SG4 gives Y2SnN in P63/mmc a formation energy of -1.29 eV per atom.
DFT-LDA predicts that CoIrNi5 in I4mm (remark: doubtful: it includes the strain energy of another functional's geometry) has a formation energy of 0.09 eV per atom.
HSE06 hybrid DFT gives HfZr2N3 in P21/m a formation energy of -1.83 eV per atom.
GGA-PBEsol gives Ba2CdSrTe4 in Imma (Imma order with 46% unlike pairs) a formation energy of -1.32 eV per atom.